Q: What does PBE+U give for a sheet of FeCoO4 (+3% biaxial strain in its plane)?
A: The near-Fermi-level density of states (DOS, window half-width ≈ 0.2 eV) is 0.375 states/eV per atom, the spin polarisation near the Fermi level is 99.83 % and the max. atomic spin moment m_s is 3.726 μB.